Computed values

| formula | symmetry | system | functional | remark | magnetization M [Bohr magnetons per atom] | experiment |
|---|---|---|---|---|---|---|
| CsCl-type AuTi | - | - | r²SCAN | - | 0.5 | - |
| CrWO4 | Cmmm, no. 65 | under uniaxial strain of +1.5% in the [001] direction | GGA-PBE | - | 0.0 | - |
| HMnO2 | Pmn2_1, no. 31 | - | GGA-PBEsol | not the ground state | 1.0 | - |
| Mn3NiLi2O8 | R-3m, no. 166 | under biaxial strain of +0.5% in the (0001) plane | HSE | not the ground state | 0.8 | unstrained LiNi0.5Mn1.5O4 (alloy, spinel): saturation moment per atom = 0.469 μB (4.2 K) |